Calculated properties

With PET-OMat-S (machine-learned potential), we obtain for the (11-20) facet of Co2Pd [P-3m1, #164] (3.9 Å thick) a surface energy γ of 1.93 J/m².
With PBE, we obtain for the (11-20) facet of CdHgAsI [R3m, #160] (4.6 Å thick) a surface energy γ of 0.08 J/m².